First-principles data

Calculations on BeCdSe2 [No. 122] with Boltzmann equation in r2SCAN yield a fraction of the phonon thermal conductivity carried by interband tunneling at 300 K (r2SCAN BTE) of 2.00 %, a max-to-min anisotropy ratio of the phonon thermal conductivity at 300 K from r²SCAN BTE calculations of 1.22, a worst-direction phonon thermal conductivity kph at 300 K (Boltzmann transport, r2SCAN) of 6.29 W/m·K, an average phonon broadening relative to mode frequency at 300 K from the BTE with the r2SCAN functional of 0.90 % and an orientationally averaged κ_lat at 300 K from r2SCAN of 7.2 W/m·K. Calculations on cadmium tin diphosphide chalcopyrite with a fit to the RPA's screening (on r2SCAN's bands) yield a range-separation parameter μ of 1.19 Å⁻¹. With r2SCAN+U, we obtain for the (12-1) facet of MnZnAg2O4 [No. 13] a surface energy γ of 0.88 J/m2. With derived from AMSET without the carriers' screening of phonons (r2SCAN's bands fitted to HSE06's, with spin-orbit coupling), and from the phonons' Boltzmann equation (r2SCAN), we obtain for KNaMg2Si4O10F2 [C2/m] a peak n-type ZT at 600 K with the lattice thermal conductivity scaled from 300 K of 0.0163. With r²SCAN, we obtain for VNbC [No. 156] a heat of formation of -0.51 eV per atom. With r²SCAN, we obtain for Sc3Zr5N8 [R-3m] an incompressibility of 244 GPa. Calculations on NOF (nitrosyl fluoride) [No. 11] with BSE on r2SCAN yield an O K-edge XLD of 14.20 Mb and a BSE depth of the lowest-energy O K-edge XAS peak below the CBM of 6.9 eV. With r²SCAN, we obtain for Zr3Mg4 [No. 166] a heat of formation of 0.03 eV per atom. Measurements on ZnO (Fm-3m) find a density of 6.91 g/cm³ (rock salt). Measurements on ZnO (wurtzite, P63mc) find a cohesive energy of 3.76 eV per atom. Calculations on rock-salt zinc(II) oxide with r²SCAN yield a calculated density of 6.96 g/cm³, a ΔE vs. competing phases of 103 meV atom⁻¹ and a cohesive energy of 3.69 eV per atom. With GGA-PBEsol, we obtain for Sr5Ge2Bi [No. 140] a heat of formation of -0.72 eV per atom. With r²SCAN, we obtain for Ti6O2N [P-31m] a calculated density of 5.08 g/cm³, a ΔE vs. competing phases of 23 meV atom⁻¹, a cohesive energy of 6.07 eV per atom and a density of states at the Fermi level of 0.67 per eV per atom. With r²SCAN, we obtain for ZrSc3N3 [No. 12] a heat of formation of -1.82 eV per atom. Calculations on Ga3Fe7 [No. 12] with r²SCAN yield a net spin moment of 1.77 μB/atom. With r2SCAN+U, we obtain for CoBaCsF6 [No. 216] an incompressibility of 42 GPa. Calculations on Sc8C3OS4 [No. 166] (wavelength: 633, thickness: 10) with GGA-PBEsol yield a colour coordinate a* of -2, a b* of 5, a chroma √(a*² + b*²) of 5, a planar-surface αs of 61 %, a visible light transmission (VLT) at 10 nm film thickness of 41 % and a width of the energy window where the principal components of Re ε differ in sign of 0.00 eV. Calculations on GaScO3 [No. 185] with r2SCAN with independent particles and HSE06's gap, at long wavelengths yield an independent-particle birefringence Δn in the long-wavelength limit of 0.022 and a static refractive index in the independent-particle approximation of 1.96. Calculations on MoNb2Hf [No. 71] with r2SCAN, intrinsic part, bands filled at 300 K yield a SHC for spin along the spin-current direction (r2SCAN) of 94 ħ/e S/cm and an intrinsic spin Hall conductivity calculated with r²SCAN of -264 ħ/e S/cm. Calculations on manganocolumbite (manganese(II) niobate) with r²SCAN yield an incompressibility of 147 GPa. Calculations on Ga2Mg4N [No. 141] with r²SCAN yield an incompressibility of 74 GPa. Calculations on Al2Sc6N [No. 225] with r²SCAN yield a G of 54 GPa and a Young's modulus of 134 GPa. With r²SCAN, we obtain for the (116) surface of D023 ZrAl3 [I4/mmm] a surface energy γ of 1.66 J/m2. Calculations on CoNiLiF6 [No. 102] with Boltzmann equation in the hybrid HSE06 yield a relative coherence contribution to the lattice thermal conductivity at 300 K (HSE06) of 12.32 % and a mean relative phonon linewidth at 300 K (HSE06) of 3.5 %. Calculations on LaYTe3 [Cmcm] with Boltzmann equation in r2SCAN yield a fraction of the phonon thermal conductivity carried by interband tunneling at 300 K (r2SCAN BTE) of 11.74 %, a max-to-min anisotropy ratio of the phonon thermal conductivity at 300 K from r²SCAN BTE calculations of 1.76, a worst-direction phonon thermal conductivity kph at 300 K (Boltzmann transport, r2SCAN) of 0.90 W/m·K, an average phonon broadening relative to mode frequency at 300 K from the BTE with the r2SCAN functional of 2.73 % and an orientationally averaged κ_lat at 300 K from r2SCAN of 1.2 W/m·K. Calculations on Ni4LaAs2 [No. 136] with r²SCAN yield a G of 61 GPa and a Young's modulus of 161 GPa. Calculations on CoPt3 [Pm-3m] with r2SCAN+DMFT at 600 K with a fixed double counting, paramagnetic, with an assumed rate for phonons (remark: with mostly assumed scattering) yield an electrical resistivity at 600 K from dynamical mean-field theory of 28 μΩ·cm. With r2SCAN+rVV10, we obtain for GeS2 (germanium(IV) sulfide) [No. 137] a net spin moment of 0.00 μB/atom. With r²SCAN, we obtain for the (011) facet of IrNb5 [No. 65] an E_vac − EF of 3.67 eV. Calculations on yttrium gallium garnet (YGG) with r2SCANh (remark: without LO-TO splitting) yield a top zone-centre optical mode of 764 cm^-1. With r²SCAN, we obtain for Ru2Hf3 [No. 139] an incompressibility of 179 GPa. Calculations on the (11-2) facet of LaSeS [No. 14] with r2SCAN+rVV10 yield a surface energy γ of 0.76 J/m2. With G₀W₀@r2SCAN, we obtain for Ta3B4 [No. 71] a G0W0 electron lifetime at 2 eV of 14.0 fs, a G₀W₀ IMFP for 2 eV electrons of 9.5 nm, a G₀W₀ IMFP for 5 eV electrons of 1.57 nm, a hot-hole lifetime at 2 eV (G0W0) of 17.9 fs and an inelastic mean free path (IMFP) of 2 eV holes from G₀W₀ of 9.6 nm. With r²SCAN, we obtain for BaSr2P2O8 [No. 166] a calculated density of 4.81 g/cm³, a ΔE vs. competing phases of 13 meV atom⁻¹ and a cohesive energy of 5.85 eV per atom.